formula  method  remark  result
AlGaAs2(100) [P-4m2] [zincblende (110)] grown on AgInS2(110) [I-42d]  r²SCAN+rVV10  not checked against measurements  valence band step from AgInS2 to AlGaAs2 0.56 eV; conduction band step from AgInS2 to AlGaAs2 1.14 eV
Pm-3n V3Sn(111) on P-3m1 Pd3P2S8(0001)  r²SCAN+rVV10  this method failed a lab check: work of separation  work per unit area to separate the interface into two free surfaces 3.24 J m-2
Cu(111) on top of NaTaO3(001)  r²SCAN+rVV10  this method failed a lab check: a work of adhesion's change between two substrates  reversible work per unit area to separate the interface into two free surfaces 0.85 J m-2; work of adhesion Wad (at most 2γ_metal) 0.85 J m-2; θc 123 degrees
CdZnTe2(110) contacted by TiCu  r²SCAN  -  interface energy 0.46 J m-2
CoSi2 on Si(110), with segregated Te  r²SCAN with HSE06 band edges  this method failed its lab check  Schottky barrier Φn 0.18 eV; Schottky barrier Φp 0.94 eV
c-BN(001) contacted by CoSi2  r²SCAN  -  interface energy 3.26 J m-2
Pnma Ca2Ge(100) on P2/c ZnWO4(010)  r²SCAN+rVV10  -  work per unit area to separate the interface into two free surfaces 1.17 J m-2; minimum interfacial distance 2.26 Å; interface dipole potential -1.53 eV
Os(0001) on ZrC(110) (rock salt structure)  r²SCAN+rVV10  -  interface spacing 1.52 Å
Cd(0001) on top of Si-terminated La2SiO5(010)  r²SCAN+rVV10 with HSE06 band edges  -  Schottky barrier Φn 2.21 eV
MoP(10-10) [P-6m2]/Rb2P3(111) [Fmmm] contact  r²SCAN+rVV10 with HSE06 band edges  this method failed a lab check: a barrier's change between two metals on one substrate  Schottky barrier Φn 1.12 eV; Schottky barrier Φp 0.23 eV
crystalline Nb3HfN4 gate on a-Al2O3, interfacial oxygen 7 nm⁻²  r²SCAN  a learned potential made the glass; this method failed its lab check  effective workfunction Φ_eff 5.652 eV
Sr2B2O5(101) [P21/c] grown on HfO2(100) [P42/nmc]  r²SCAN+rVV10 with HSE06 band edges  -  valence band step from HfO2 to Sr2B2O5 -1.02 eV; conduction band step from HfO2 to Sr2B2O5 -1.15 eV